| crystal | symmetry | system | theory | remark | result |
|---|---|---|---|---|---|
| VCu₂ | Cmcm, No. 63 | - | PBEsol+DMFT | - | largest persistent d-electron local moment in the paramagnet 1.081 μB; maximum equal-time d-shell moment 2.206 μB; mass enhancement factor 1.958 |
| Co₃NiAl₂ | Cm, No. 8 | -1.6% biaxial strain in the (100) plane | PBEsol+DMFT | - | largest persistent d-electron local moment in the paramagnet 0.528 μB; maximum equal-time d-shell moment 1.506 μB; mass enhancement factor 1.811 |
| Cs₂PdO₂ | Immm, No. 71 | - | PBEsol+DMFT | - | largest persistent d-electron local moment in the paramagnet 0.000 μB; maximum equal-time d-shell moment 0.845 μB |
| Lu2Mn2O7 | Fd-3m | at 4 GPa | PBEsol+DMFT | - | largest persistent d-electron local moment in the paramagnet 2.979 μB; maximum equal-time d-shell moment 3.179 μB |
| Au₅Co | Cmmm, No. 65 | on the lattice of Ir5Co | PBEsol+DMFT | - | largest persistent d-electron local moment in the paramagnet 1.225 μB; maximum equal-time d-shell moment 1.655 μB; mass enhancement factor 3.345 |
| BaCrSe₃ | Pm-3m, No. 221 | - | PBEsol+DMFT | not the ground state | largest persistent d-electron local moment in the paramagnet 3.082 μB; maximum equal-time d-shell moment 3.340 μB |
| LaMnSiN | P4/nmm, No. 129 | -1.2% uniaxial strain along [001] | PBEsol+DMFT | - | largest persistent d-electron local moment in the paramagnet 1.545 μB; maximum equal-time d-shell moment 2.390 μB |
| GdNi₂P₂ | I4/mmm, No. 139 | -0.8% uniaxial strain along [100] | PBEsol+DMFT | - | largest persistent d-electron local moment in the paramagnet 0.042 μB; maximum equal-time d-shell moment 0.967 μB; mass enhancement factor 1.144 |
| HfTa₂Mn₃ | I4/mmm, No. 139 | I4/mmm order with 67% unlike pairs | PBEsol+DMFT | - | largest persistent d-electron local moment in the paramagnet 0.234 μB; maximum equal-time d-shell moment 1.805 μB; mass enhancement factor 1.303 |
| Sc₂FeCo₃ | R-3m, No. 166 | - | PBEsol+DMFT | - | largest persistent d-electron local moment in the paramagnet 1.448 μB; maximum equal-time d-shell moment 2.181 μB; mass enhancement factor 2.411 |
| PdCo2PtGe2 | Amm2 | at 1.5 GPa | PBEsol+DMFT | - | largest persistent d-electron local moment in the paramagnet 0.738 μB; maximum equal-time d-shell moment 1.536 μB; mass enhancement factor 2.380 |
| ZrNi2Ge | P63/mmc | +1.6% biaxial strain in the (0001) plane | PBEsol+DMFT | - | largest persistent d-electron local moment in the paramagnet 0.070 μB; maximum equal-time d-shell moment 1.018 μB; mass enhancement factor 1.216 |
| NbW2Mo3Co7 | R3m | - | PBEsol+DMFT | - | largest persistent d-electron local moment in the paramagnet 0.498 μB; maximum equal-time d-shell moment 1.790 μB; mass enhancement factor 1.401 |
| Cu₂MnSiS₃Se | Cm, No. 8 | at 5 GPa | PBEsol+DMFT | - | largest persistent d-electron local moment in the paramagnet 4.760 μB; maximum equal-time d-shell moment 4.786 μB |
| YCoAl2 | Cmcm | - | PBEsol+DMFT | - | largest persistent d-electron local moment in the paramagnet 0.129 μB; maximum equal-time d-shell moment 1.363 μB; mass enhancement factor 1.143 |
| Zr2FeIr2CoAl2 | P-4m2 | +1.5% uniaxial strain along [001] | PBEsol+DMFT | - | largest persistent d-electron local moment in the paramagnet 0.623 μB; maximum equal-time d-shell moment 1.705 μB; mass enhancement factor 1.889 |
| Co₅Pt₄ | I4/mmm, No. 139 | - | PBEsol+DMFT | - | largest persistent d-electron local moment in the paramagnet 1.256 μB; maximum equal-time d-shell moment 1.794 μB; mass enhancement factor 2.791 |
| Fe₅Pt₃ | I-4m2, No. 119 | at 3 GPa | PBEsol+DMFT | - | largest persistent d-electron local moment in the paramagnet 2.353 μB; maximum equal-time d-shell moment 2.670 μB |
| Hf₂Ti₂Cr₃N₇ | R3m, No. 160 | at 6 GPa | PBEsol+DMFT | - | largest persistent d-electron local moment in the paramagnet 1.852 μB; maximum equal-time d-shell moment 2.404 μB |
| FePt₄PdSb | P4/mmm, No. 123 | - | PBEsol+DMFT | - | largest persistent d-electron local moment in the paramagnet 2.988 μB; maximum equal-time d-shell moment 3.105 μB |
| Li₂MgNi₃H₉ | P-3m1, No. 164 | +3% biaxial strain in the (0001) plane | PBEsol+DMFT | - | largest persistent d-electron local moment in the paramagnet 0.045 μB; maximum equal-time d-shell moment 0.940 μB; mass enhancement factor 1.177 |
| Fe5CoRh2 | I4/mmm | - | PBEsol+DMFT | - | largest persistent d-electron local moment in the paramagnet 2.491 μB; maximum equal-time d-shell moment 2.737 μB |
| Mn₂RuGa | P4/mmm, No. 123 | at 8 GPa | PBEsol+DMFT | - | largest persistent d-electron local moment in the paramagnet 3.028 μB; maximum equal-time d-shell moment 3.316 μB |
| HfZrVS₆ | R3, No. 146 | on the lattice of HfZrVSe6 | PBEsol+DMFT | - | largest persistent d-electron local moment in the paramagnet 1.094 μB; maximum equal-time d-shell moment 1.883 μB; mass enhancement factor 2.086 |
| Ti2InGa | P4/mmm | - | PBEsol+DMFT | - | largest persistent d-electron local moment in the paramagnet 0.271 μB; maximum equal-time d-shell moment 1.653 μB; mass enhancement factor 1.308 |
| PrCuO₃ | R-3c, No. 167 | +2.25% shear strain between [11-20] and [0001] | PBEsol+DMFT | - | largest persistent d-electron local moment in the paramagnet 0.133 μB; maximum equal-time d-shell moment 0.942 μB; mass enhancement factor 1.341 |
| hcp ruthenium metal | - | -0.8% biaxial strain in the (0001) plane | PBEsol+DMFT | - | largest persistent d-electron local moment in the paramagnet 0.092 μB; maximum equal-time d-shell moment 1.581 μB; mass enhancement factor 1.180 |
| WIr₂Co | Amm2, No. 38 | - | PBEsol+DMFT | - | largest persistent d-electron local moment in the paramagnet 0.359 μB; maximum equal-time d-shell moment 1.508 μB; mass enhancement factor 1.362 |
| VNi | P4/mmm, No. 123 | -1% uniaxial strain along [001] | PBEsol+DMFT | - | largest persistent d-electron local moment in the paramagnet 0.278 μB; maximum equal-time d-shell moment 1.911 μB; mass enhancement factor 1.400 |
| YRu₃AlSn | P-6m2, No. 187 | - | PBEsol+DMFT | - | largest persistent d-electron local moment in the paramagnet 0.282 μB; maximum equal-time d-shell moment 1.516 μB; mass enhancement factor 1.341 |
| CoAu₅In₂Bi₂ | P3m1, No. 156 | at 2 GPa | PBEsol+DMFT | - | largest persistent d-electron local moment in the paramagnet 0.386 μB; maximum equal-time d-shell moment 1.440 μB; mass enhancement factor 1.320 |
| NbMo₃Se₅Te₃ | P3m1, No. 156 | - | PBEsol+DMFT | - | largest persistent d-electron local moment in the paramagnet 0.281 μB; maximum equal-time d-shell moment 1.776 μB; mass enhancement factor 1.154 |